Calculated properties

Calculations on the band of the C-H stretch of CH2 bonded to C and N (the lower in wavenumber of 2 such; 4 modes per cell) at the reacting site after the step N-H* + Hf(NEtMe)4 → N-Hf(NEtMe)3* + HNEtMe on (0001) face of beta-Si₃N₄ carrying 6.0 NH₂ sites and 6.0 NH sites per nm² (1.5 nm² cell) with PBEsol (remark: not checked against measurements; the product may have lower forms) yield an infrared intensity (per cell, field normal to the surface) of 22 km/mol.
With LAK on r2SCAN geometries, we obtain for an O atom (bonded to 3 Ga; 3.43 Å from the defect) at an O vacancy (charge 0; the missing O was bonded to 2 Ga; nearest metals Ga at 1.3 Å, Ga at 1.6 Å, Ga at 3.0 Å, Ga at 3.5 Å and Ga at 3.7 Å) in Ga₂O₃ in the amorphous phase (remark: such values missed their lab check; a learned potential made the glass; includes a lasting rearrangement of the glass; the sign means little, as η is near 1) a quadrupole coupling C_Q of ¹⁷O of -4.29 MHz.
With PBEsol on HSE06 geometries, we obtain for interstitial O in wurtzite ZnO (P63mc) (charge +1, spin 1/2, about C1 symmetry, nucleus: Zn with 4 O at 1.91 to 2.07 Å, 2.07 Å from the atom with the most spin) (remark: the isotropic part lacks core polarization) an isotropic ⁶⁷Zn hyperfine coupling a of -6.49 MHz and an axial ⁶⁷Zn hyperfine coupling b (A∥ = a + 2b) of 2.66 MHz.
Calculations on the 180° domain wall on (21-30) in wurtzite ZnSe (an IDB* with a kink every 2½ cells, whose step moves those kinks, at -3% biaxial strain across the polar axis) with PBEsol (remark: not checked against measurements) yield a wall energy of 195.2 mJ/m², a barrier for the whole wall to move one step of 102.0 mJ/m² and a change in polarization across the wall of 125.8 μC/cm².
With HSE06, we obtain for Sc on La's site in hexagonal La2O3 (P-3m1) a distance from the Sc atom to its nearest neighbour, O (charge +2) of 1.99 Å, a displacement of the Sc atom from the lattice site (charge +2) of 0.43 Å, a distance from the Sc atom to its nearest neighbour, O (charge 0) of 2.01 Å, a displacement of the Sc atom from the lattice site (charge 0) of 0.50 Å, a distance from the Sc atom to its nearest neighbour, O (charge -1) of 2.00 Å and a displacement of the Sc atom from the lattice site (charge -1) of 0.48 Å.
Calculations on a 3-layer stack of H-MoTe2 in AbA BcB CbC stacking (sites lettered from the bottom, anions in capitals) with optB86b-vdW (remark: not checked against measurements) yield a valence band maximum relative to the vacuum above of -4.979 eV and a conduction band minimum relative to the vacuum above of -4.092 eV.
With HSE06, we obtain for Rh on Hf's site in monoclinic HfO2 (P21/c) (net spin 3 μB at charge +2 and 2 μB at charge +1) (remark: the same atoms are lower as another defect; the spin is unsure) a mass-weighted displacement ΔQ between the charge states (+2/+1) of 2.98 amu^½ Å and a largest displacement of an atom between the charge states (+2/+1) of 0.13 Å.
Calculations on TiCp2Cl2 adsorbed on α-cristobalite SiO2(101) with 4.9 single silanols per nm² (coverage 0.61 per nm², intact) with r2SCAN+rVV10 yield a deformation energy of the surface of 0.21 eV, a deformation energy of the adsorbate of 0.04 eV, an interaction energy of the deformed adsorbate and surface of -1.20 eV and a nonlocal dispersion term of the adsorption energy of -0.41 eV.
Calculations on B₄FeSc (#55) (r2SCAN structure, axes c < a < b) with PBEsol yield a product ρλ of resistivity and mean free path (constant mean free path, along a) of 22.1 ×10⁻¹⁶ Ω m², a product ρλ of resistivity and mean free path (constant mean free path, along b) of 20.2 ×10⁻¹⁶ Ω m², a product ρλ of resistivity and mean free path (constant mean free path, along c) of 21.4 ×10⁻¹⁶ Ω m² and a product ρλ of resistivity and mean free path (constant mean free path, from the conductivity's mean over directions) of 21.2 ×10⁻¹⁶ Ω m².
With DD-PBE0 on HSE06 geometries, we obtain for the (Cᵢ + B_{Si}) complex in diamond cubic Si (charge 0, spin 1/2, about C2v symmetry, nucleus: Si with 4 Si at 2.34 to 2.36 Å, 6.57 Å from the atom with the most spin, mean of 4 alike) a net spin on the atom (in its Voronoi cell) of 0.005 electrons.
With r2SCAN+rVV10, we obtain for wz-GaN with a cation-site Y concentration of 16.7% ((0001) film at +2% biaxial strain, one quasi-random Ga40Y8N48 cell, single domain) (remark: not checked against measurements) a piezoelectric constant e33 of 1.73 C/m², a piezoelectric constant e31 of -0.44 C/m², a piezoelectric constant e15 of -0.23 C/m² and a piezoelectric constant e31,f of a clamped film of -1.13 C/m².
Calculations on the reaction Si-H + HCl → Si-Cl + H2 of one molecule with one Si-H bond in Si₄₀C₄₄H₆₀ model of a-SiC:H at 42 at% H (at one 1.49 Å bond picked for a low transition state and for a low product, with the attacked Si bonded to 1 H and 3 C, and the leaving H to 1 Si, before the molecule comes) with r2SCAN+rVV10 (remark: the glass is a bond-switching model) yield a Bader charge of the attacked Si of 2.74 e and a Bader charge of the leaving H of -0.67 e.
With ωB97M-V/SMD//B3LYP-D4, we obtain for the second transition state in the aqueous cleavage of the Si-O bond of Si(CH=CH2)(OH)2-OSiH3 (a cluster model of a low-k film or a silane's monolayer) by OH⁻ (3 further explicit waters, etchant at 1 mol/L, associative path; at this point: Si-O breaks) a Si-O Wiberg bond order (bond to the leaving group) of 0.22, an intrinsic atomic orbital charge on the central Si of 1.78 e and an intrinsic atomic orbital charge on the leaving O of -1.06 e.
Calculations on an O atom (bonded to 3 In and 1 Ga; 2.96 Å from the defect) at interstitial H (charge +1; as a hydroxyl; nearest metals Ga at 2.3 Å, Ga at 2.3 Å, Zn at 2.5 Å, In at 2.9 Å and In at 3.0 Å) in amorphous InGaZnO4 of low density (5.53 g/cm³) with r2SCAN (remark: not checked against measurements; a learned potential made the glass; includes a lasting rearrangement of the glass; without the cell's charged background, about 0.2 eV higher per unit of positive charge; with the core hole its sign may differ) yield an initial-state O 1s binding-energy shift (relative to its element's mean in the defect-free film) of 0.05 eV and an initial-state O 1s binding-energy shift (relative to the same atom without the defect) of -0.19 eV.
Calculations on acetic acid adsorbed on pristine (100) surface of TiN (1.16 nm² cell, gas at 10 Pa) with transition-state theory on optB88-vdW//r2SCAN+rVV10 (remark: not checked against measurements; its electronic state is in doubt) yield a log10 of the equilibrium fractional coverage by the intact molecule, ignoring reactions (250 °C) of -2.4.
Calculations on the band of the symmetric N-C stretch of CH3 bonded to N (mixed with the rock of CH3 bonded to N; 3 modes per cell) at the reacting site after the step Si-H* + Hf(NMe2)4 → Si-Hf(NMe2)3* + HNMe2 on Si₀.₅Ge₀.₅(100)-(2×1) with the single dangling bond of every dimer atom passivated by H (1.2 nm² cell) with r2SCAN+rVV10 (remark: one random arrangement of the alloy; the product may have lower forms) yield a harmonic wavenumber of the band's lowest mode of 956 cm-1, a harmonic wavenumber of the band's highest mode of 971 cm-1, a harmonic wavenumber (as seen by a field normal to the surface) of 965 cm-1 and a harmonic wavenumber (as seen by a field parallel to the surface) of 959 cm-1.
With r2SCAN-D4//ωB97X-D3(BJ), we obtain for the gas-phase dissociative ionization e⁻ + MoMeCl → MoMe + Cl⁺ + 2 e⁻ (remark: not checked against measurements) a thermochemical threshold energy at 0 K of 17.08 eV.
Calculations on a Si dangling bond (backed by three Si, a model of the Pb1 centre) with added OH near the interface of Si4O5N2 on Si(001) (1.1 Å into the Si from interface 2) with HSE06 (remark: one site in one model; the site was built around H, so may be tight; a lower structure may be missing; not checked against measurements) yield a passivation reaction energy (negative if exothermic) exchanging atoms with O2 molecules and H2 molecules (Fermi level at mid-gap of Si) of -3.72 eV and a passivation reaction energy (negative if exothermic) from H2O, releasing 1/2 H2 (Fermi level at mid-gap of Si) of -1.11 eV.
With r2SCAN with semicore states, we obtain for an O atom (bonded to 1 In and 2 Ga at 1.86 to 2.23 Å) in amorphous In-Ga-Zn-O (In:Ga:Zn = 1:4:1) (defect-free, quenched sample 1) (remark: such values missed their lab check; a learned potential made the glass; the sign means little, as η is near 1) a quadrupole coupling C_Q of ¹⁷O of -2.18 MHz.
With ωB97M-V without VV10//ωB97X-D3(BJ), we obtain for gaseous In(C5Me5) (name: (pentamethylcyclopentadienyl)indium) a dipole moment of 0.25 D.
With ωB97M(2) with measured sublimation enthalpies and rev-vdW-DF2's formation energy of the solid, we obtain for the reaction 3 IrF6(g) + 19/6 Si3H8(g) → Ir3Si5(s) + 9/2 SiF4(g) + 38/3 H2(g) (remark: the same calculation in ωB97M-V missed its lab check) a reaction enthalpy at 298 K of -51.99 eV.
With r2SCAN, we obtain for Al₂CaGa₂ (#139) (r2SCAN structure) a product ρλ of resistivity and mean free path (constant mean free path, along a) of 15.3 ×10⁻¹⁶ Ω m², a product ρλ of resistivity and mean free path (constant mean free path, along c) of 31.9 ×10⁻¹⁶ Ω m² and a product ρλ of resistivity and mean free path (constant mean free path, from the conductivity's mean over directions) of 18.5 ×10⁻¹⁶ Ω m².
With ωB97M-V/SMD//B3LYP-D4, we obtain for the aqueous cleavage of the Si-B bond of Si(OH)3-BH3⁻ (a cluster model of boron-doped silicon) by water (3 further explicit waters, in pure water, direct path with no adduct) (remark: this method missed its lab check; the change with temperature is unreliable) a Gibbs energy barrier at 80 °C (largest rise from the reactants or any minimum reached first) of 155.5 kJ/mol, a log10 of the Eyring rate per bond in s⁻¹ (80 °C, in pure water) of -10.1, a Gibbs energy barrier at 160 °C (largest rise from the reactants or any minimum reached first) of 170.3 kJ/mol and a log10 of the Eyring rate per bond in s⁻¹ (160 °C, in pure water) of -7.6.
With rev-vdW-DF2, we obtain for an ordered monolayer of the thiol C8H18S (R-SH → RS* + ½ H2, R = octyl) on pristine Pt(111) (5 molecules per nm², 1 per cell) (remark: this kind of calculation missed its lab check) a monolayer thickness (from the uncoated surface's top atom to the molecules', not counting H) of 10.9 Å.
Calculations on the gas-phase reaction e + As(O)H → AsH + O⁺ + 2e with r2SCAN-D4//ωB97X-D3(BJ) (remark: not checked against measurements) yield a thermochemical threshold energy at 0 K of 18.25 eV.
Calculations on the reaction [C2F3O2]* + Mo(CO)6 → [C2F3O2]Mo(CO)5* + CO at a full inhibitor layer of CF3COOH (bound by CF3COOH + OH* → C2O2F3* + H2O; 3.6 per nm²) on amorphous Al₂O₃ with 7.2×10¹⁴ OH/cm² (1.11 nm² cell, gas at 10 Pa) with transition-state theory on r2SCAN+rVV10 (remark: not checked against measurements; an unconfirmed saddle; one patch of a glass that a learned potential made; the separated products may be too high; the slab has a lower form; with estimated vibrations) yield a log10 of the net rate per site in s⁻¹, ignoring competing reactions (150 °C) of -11.8, a log10 of the net rate per site in s⁻¹, ignoring competing reactions (250 °C) of -9.5 and a log10 of the net rate per site in s⁻¹, ignoring competing reactions (350 °C) of -7.9.
With HSE06 on r2SCAN+rVV10 geometries, we obtain for a free-standing (100) film of 6 cation layers cut from polar orthorhombic (Pca21) Hf0.5Zr0.5O2 (polar axis c, Hf and Zr in alternate planes, with 1 HF taken up on each face per 26 Å² cell) (remark: this method missed its lab check; sensitive to the arrangement of H; the k-mesh can miss a band edge) an ionisation energy (from the bulk band edge, polarization's positive face) of 8.68 eV and an ionisation energy (from the bulk band edge, polarization's negative face) of 8.90 eV.
With rev-vdW-DF2, we obtain for gaseous W(C2H4)2(CO)4 (from the crystal with space group Aea2, 2 formula units per primitive cell) a dipole moment of 0.00 D, a lowest harmonic wavenumber of 56 cm-1 and a mean W-C bond length of 2.184 Å.
Calculations on the reaction Al(EtCp)Cl2* → Al(EtCp)Cl* + Cl* on Al/Ni-terminated NiAl(110) with rev-vdW-DF2 (remark: this method puts whole depositions too far uphill) yield a reaction energy (each species adsorbed separately) of 0.18 eV.
Calculations on the reaction C6H6N* + H2 → aniline + H* at a full inhibitor layer of aniline (bound by aniline → C6H6N* + ½ H2; 2.0 per nm²) on bare W(110) surface (1.48 nm² cell) with optB88-vdW//r2SCAN+rVV10 (remark: r2SCAN+rVV10 missed its lab check on layers' densities and losses; a barrierless path may exist; includes a rearrangement of the surface; the adsorbed molecule has a nearly broken bond; the saddle covers only part of the step) yield an activation barrier (from the adsorbed state) of 0.24 eV.
Calculations on RuO₂* → RuO* + O* on Ru(0001) precovered with 5.9 I/nm² (1.02 nm² cell) with r2SCAN+rVV10//rev-vdW-DF2 (remark: the same calculation in rev-vdW-DF2 missed its lab check on clean surfaces' barriers; the barrier may be too high, as the path starts above the reactants' lowest state) yield an activation barrier from the adsorbed reactant of 0.27 eV, a reverse activation barrier from the separately adsorbed products of 0.96 eV and an energy of the transition state less that on the clean surface, both relative to the gas of 1.23 eV.
Calculations on t-phase (P42/nmc) ZrO₂ with Ge dopants on 6.25% of cation sites filling adjacent cation planes in turn, planes normal to b in the polar phase (stress-free, Zr30Ge2O64 cell) with LDA (remark: not checked against measurements) yield a shortest edge of the pseudocubic cell of 5.029 Å, a middle edge of the pseudocubic cell of 5.051 Å and a longest edge of the pseudocubic cell of 5.051 Å.